1. C2H6 on the dehydroxylated, siloxane-bridged α-quartz SiO2(0001) surface, molecularly adsorbed at 0.70 per nm²: r2SCAN+rVV10 Bader charge on the adsorbate (net, positive for electron loss) 0.00 e, adsorption-induced vacuum level shift 0.00 eV
2. AlAs (F-43m), P on As's site at the intrinsic stacking fault on (111), charge 0: r²SCAN net atomic charge of P from Bader analysis, site nearest the fault plane -2.21 e, d_NN(P), site closest to fault plane 2.398 Å, Q_Bader(P), far from the fault -2.20 e, nearest-neighbor distance of P far from the fault 2.397 Å, defect relaxation volume away from the fault, in the bulk-like region -5.0 Å3
3. GaAs(110), with one OH on each top Ga and one H on each top As, etch step *Ga + *AsH + HF(g) + HF(g) → *Ga-F + *AsH-H + HF(g) (HF splitting its H-F bond over Ga and AsH, with a second HF as the proton's relay), cell area 1.35 nm²: HSE06-D3(BJ)//r2SCAN+rVV10 (remark: not checked against measurements; the surface is metastable, as it has a lower form) total co-adsorption energy of the two molecules in the initial state, negative for binding -1.75 eV, ΔE_r from isolated reactants to desorbed products 1.10 eV, reaction energy to the adsorbed products, referenced to the separated reactants, excluding desorption 0.55 eV
4. 2H-molybdenum diselenide, germanium at the selenium position (Ge(Se)): r2SCAN+rVV10 net atomic charge of Ge from Bader analysis, defect charge state -1 -0.09 e, net atomic charge of Ge from Bader analysis, defect charge state -2 -0.15 e
5. an extra Mg atom in hydrogenated amorphous silicon carbonitride (SiCN:H) with 39% H, charge 0, mean over cells: r²SCAN (remark: the glass is a bond-switching model) Bader charge of magnesium (Mg) at the beginning of the diffusion hop 1.67 e, total magnetic moment in the initial state of migration 0 μ_B, shortest interatomic distance to Mg in the initial state of migration 1.90 Å, glass strain energy at the initial minimum of the migration path 4.64 eV
6. FeB-type hafnium monosilicide: RPBE (remark: not checked against measurements) combined area of the spin-up and spin-down Fermi surfaces 9.60 Å⁻², mean Fermi velocity v_F 5.26 ×10⁵ m/s, DOS at E_F 0.207 states/(eV atom)
7. 2H-molybdenum disulphide, tellurium at the sulfur position (Te(S)): DD-RSH-CAM only stable charge state 0.00 e
8. Ga-substituted wurtzite Al0.75Sc0.25N (33.3% cation-site substitution), stress-free, Al20Ga16Sc12N48 SQS supercell, one configuration: HSE06 static relative permittivity ε_r normal to c at constant strain 9.41, static dielectric constant along c at fixed strain 11.82
9. pre-reaction adduct of Si(CH3)3(OCH3) with the OSiH2OSiH2 ring en route to Si(CH3)3(OSiH2OSiH2OCH3) in the gas phase, singlet; second reactant: a molecular model of a siloxane ring of two Si; surface modeled: silica: ωB97X-D3(BJ) r(Si–O) of the scissile bond 1.70 Å, Si–O bond length (shorter bond formed by the reaction) 2.28 Å, Mayer bond order of the shorter Si-O bond formed in the reaction 0.24, Si–O distance for the longer bond formed in the reaction 3.22 Å, Mayer bond order (MBO) of the longer Si–O bond made in the reaction 0.00
10. one Sb atom on free-standing monolayer h-BN with a six-atom hole (one ring) whose 6 rim atoms each carry one H, where it lands, in a periodic sheet of 72 atoms: r2SCAN+rVV10 highest occupied eigenvalue aligned to the electrostatic vacuum potential on the atom's side -5.77 eV, LUMO energy relative to the vacuum level on the atom's side -3.13 eV
11. nitrogen incorporated in place of oxygen in a low-density amorphous InGaZnO4 network (mass density 5.53 g/cm³), first coordination shell of the O site before defect formation: Zn 1.82 Å, Ga 1.90 Å, In 2.21 Å, In 2.49 Å: r²SCAN (remark: a learned potential made the glass; not checked against measurements, and a related check on crystals missed; a single hole may be bound too weakly; one site in one model; the holes would rather be in the valence band) effective Hubbard correlation energy U of the defect 0.68 eV
12. Hf0.5Zr0.5O2 (polar orthorhombic, Pca2_1) co-doped with Y on 6.25% and Ge on 3.12% of cation sites, with charge-compensating vacancies on 1.56% of the O sublattice, stress-free, Zr15Hf14Y2GeO63 SQS supercell, one configuration: LDA (remark: not checked against measurements) computed energy band gap (counting any defect levels) 3.6 eV